Simulation summary

With DFT-PBEsol, we obtain for Mo2AsP3 (space group Cm) a theoretical density of 6.674 g cm⁻³, an average nearest-neighbour interatomic distance of 2.423 Å, a unit-cell edge length a of 8.592 Å, a lattice parameter b of 3.164 Å, a lattice constant c of 7.505 Å and an angle between the a and c axes of the conventional cell of 118.7 deg.
With DFT-PBEsol, we obtain for Nb4Ag3Al6Si3 (space group Pmm2) a theoretical density of 6.189 g cm⁻³, an average nearest-neighbour interatomic distance of 2.633 Å, a unit-cell edge length a of 3.710 Å, a lattice parameter b of 7.582 Å, a lattice constant c of 8.979 Å and a mean bond length at the Ag site for 12-fold coordination of 2.833 Å.
Calculations on the bismuth yttrium lutetium oxide Bi3YLu2O9 (space group P31m) with DFT-PBE yield a theoretical density of 9.258 g cm⁻³, an average nearest-neighbour interatomic distance of 2.303 Å, a unit-cell edge length a of 6.451 Å, a lattice constant c of 6.020 Å, a mean bond length at the Y site for 7-fold coordination of 2.396 Å and a mean bond length at the Lu site for 7-fold coordination of 2.349 Å.
With DFT-PBEsol, we obtain for AlGa2BP4 (space group P-42m) a theoretical density of 3.517 g cm⁻³, an average nearest-neighbour interatomic distance of 2.155 Å, a unit-cell edge length a of 5.242 Å, a lattice constant c of 5.176 Å, a mean bond length at the Ga site for 4-fold coordination of 2.341 Å and a mean bond length at the B site for 4-fold coordination of 2.043 Å.
Calculations on Pb3Ge8Si3 (space group Cm) with DFT-PBE yield a theoretical density of 5.774 g cm⁻³, an average nearest-neighbour interatomic distance of 2.517 Å, a unit-cell edge length a of 13.96 Å, a lattice parameter b of 4.157 Å, a lattice constant c of 12.84 Å and an angle between the a and c axes of the conventional cell of 96.33 deg.
With DFT-PBEsol, we obtain for In3GaSb2P2 (space group Cmm2) a theoretical density of 5.286 g cm⁻³, an average nearest-neighbour interatomic distance of 2.543 Å, a unit-cell edge length a of 8.558 Å, a lattice parameter b of 8.643 Å, a lattice constant c of 6.113 Å and a mean bond length at the P site for 4-fold coordination of 2.551 Å.
With DFT-PBE, we obtain for the Ca-La-Sn compound CaLa3Sn2 (space group P-3m1) a theoretical density of 5.979 g cm⁻³, an average nearest-neighbour interatomic distance of 3.338 Å, a unit-cell edge length a of 5.626 Å, a lattice constant c of 7.034 Å, a mean bond length at the La site for 11-fold coordination of 3.576 Å and a mean bond length at the Ca site for 11-fold coordination of 3.665 Å.
With DFT-PBEsol, we obtain for SnSiO4 (space group Pmn2_1) a theoretical density of 5.858 g cm⁻³, an average nearest-neighbour interatomic distance of 1.865 Å, a unit-cell edge length a of 2.963 Å, a lattice parameter b of 9.094 Å, a lattice constant c of 4.435 Å and a mean bond length at the Sn site for 6-fold coordination of 2.031 Å.
With DFT-PBEsol, we obtain for Cs3RbCl4 (space group Im-3m) a theoretical density of 3.960 g cm⁻³, an average nearest-neighbour interatomic distance of 3.493 Å, a unit-cell edge length a of 8.067 Å, a mean bond length at the Rb site for 8-fold coordination of 3.493 Å and a mean bond length at the Cs site for 8-fold coordination of 3.493 Å.
With DFT-PBE, we obtain for the magnesium cadmium indium oxide MgCdIn4O8 (space group F-43m) a theoretical density of 6.175 g cm⁻³, an average nearest-neighbour interatomic distance of 2.159 Å, a unit-cell edge length a of 9.200 Å, a mean bond length at the Mg site for 4-fold coordination of 2.094 Å and a mean bond length at the Cd site for 4-fold coordination of 2.198 Å.
With DFT-PBE, we obtain for the cerium tin oxide CeSnO4 (space group I4_1/amd) a theoretical density of 5.769 g cm⁻³, an average nearest-neighbour interatomic distance of 2.020 Å, a unit-cell edge length a of 7.244 Å, a lattice constant c of 7.082 Å and a mean bond length at the Sn site for 4-fold coordination of 1.971 Å.
Calculations on the Rh-Cu-Pd compound Rh3Cu2Pd (space group P-62m) with DFT-PBE yield a theoretical density of 10.87 g cm⁻³, an average nearest-neighbour interatomic distance of 2.670 Å, a unit-cell edge length a of 4.644 Å, a lattice constant c of 4.435 Å, a mean bond length at the Cu site for 12-fold coordination of 2.689 Å and a mean bond length at the Pd site for 12-fold coordination of 2.701 Å.
Calculations on the magnesium zinc cadmium oxide MgZnCd2O4 (space group Amm2) with DFT-PBEsol yield a theoretical density of 5.648 g cm⁻³, an average nearest-neighbour interatomic distance of 2.034 Å, a unit-cell edge length a of 3.374 Å, a lattice parameter b of 6.731 Å, a lattice constant c of 9.800 Å and a mean bond length at the Zn site for 4-fold coordination of 1.989 Å.
Calculations on Ta2WN3 (space group R32) with DFT-PBEsol yield a theoretical density of 15.56 g cm⁻³, an average nearest-neighbour interatomic distance of 2.203 Å, a unit-cell edge length a of 5.032 Å, a lattice constant c of 8.579 Å, a mean bond length at the W site for 6-fold coordination of 2.205 Å and a mean bond length at the Ta site for 6-fold coordination of 2.204 Å.
Calculations on the scandium aluminum indium nitride Sc3AlInN5 (space group Imm2) with DFT-PBEsol yield a theoretical density of 5.276 g cm⁻³, an average nearest-neighbour interatomic distance of 2.161 Å, a unit-cell edge length a of 3.135 Å, a lattice parameter b of 4.468 Å, a lattice constant c of 15.58 Å and a mean bond length at the In site for 6-fold coordination of 2.257 Å.
Calculations on the lead zirconium titanium oxide Pb2ZrTiO6 (space group I4/m) with DFT-PBE yield a theoretical density of 8.030 g cm⁻³, an average nearest-neighbour interatomic distance of 2.136 Å, a unit-cell edge length a of 5.726 Å, a lattice constant c of 8.194 Å and a mean bond length at the Pb site for 12-fold coordination of 2.880 Å.
With PBE+D3(BJ), we obtain for In4Al4S3Se5 (space group Pm) a theoretical density of 4.256 g cm⁻³, an average nearest-neighbour interatomic distance of 2.460 Å, a unit-cell edge length a of 6.605 Å, a lattice parameter b of 3.808 Å, a lattice constant c of 16.42 Å and an angle between the a and c axes of the conventional cell of 90.31 deg.
Calculations on Al3GaP2N2 (space group Cmc2_1) with DFT-PBE yield a theoretical density of 3.272 g cm⁻³, an average nearest-neighbour interatomic distance of 2.049 Å, a unit-cell edge length a of 7.048 Å, a lattice parameter b of 12.18 Å, a lattice constant c of 5.690 Å and a mean bond length at the N site for 4-fold coordination of 1.979 Å.
Calculations on Li8Au4Ga2AsP (space group Pm) with DFT-PBEsol yield a theoretical density of 7.836 g cm⁻³, an average nearest-neighbour interatomic distance of 2.596 Å, a unit-cell edge length a of 7.472 Å, a lattice parameter b of 4.310 Å, a lattice constant c of 7.594 Å and an angle between the a and c axes of the conventional cell of 109.4 deg.
With DFT-PBE, we obtain for the Rh-Ni-Pt-Pb compound Rh2NiPtPb8 (space group P422) a theoretical density of 12.67 g cm⁻³, an average nearest-neighbour interatomic distance of 2.927 Å, a unit-cell edge length a of 6.893 Å, a lattice constant c of 5.840 Å, a mean bond length at the Pt site for 10-fold coordination of 2.979 Å and a mean bond length at the Ni site for 10-fold coordination of 2.928 Å.
With DFT-PBEsol, we obtain for Mg6Sb2PAs (space group C2/m) a theoretical density of 3.268 g cm⁻³, an average nearest-neighbour interatomic distance of 2.645 Å, a unit-cell edge length a of 9.407 Å, a lattice parameter b of 8.472 Å, a lattice constant c of 6.316 Å and an angle between the a and c axes of the conventional cell of 90.83 deg.
Calculations on Al5GaPN5 (space group Cm) with DFT-PBEsol yield a theoretical density of 3.548 g cm⁻³, an average nearest-neighbour interatomic distance of 1.934 Å, a unit-cell edge length a of 5.566 Å, a lattice parameter b of 9.742 Å, a lattice constant c of 5.580 Å and an angle between the a and c axes of the conventional cell of 109.0 deg.
With DFT-r2SCAN, we obtain for the Th-Rh-Ga compound ThRhGa (space group P-62m) a theoretical density of 11.03 g cm⁻³, an average nearest-neighbour interatomic distance of 2.794 Å, a unit-cell edge length a of 7.182 Å, a lattice constant c of 4.093 Å and a mean bond length at the Ga site for 6-fold coordination of 2.789 Å. Experiment gives it a = 7.214, c = 4.044 Å (Fe2P type).
With DFT-PBEsol, we obtain for NaLiSi4N6 (space group Cm) a theoretical density of 3.058 g cm⁻³, an average nearest-neighbour interatomic distance of 1.798 Å, a unit-cell edge length a of 5.417 Å, a lattice parameter b of 9.387 Å, a lattice constant c of 4.834 Å and an angle between the a and c axes of the conventional cell of 90.11 deg.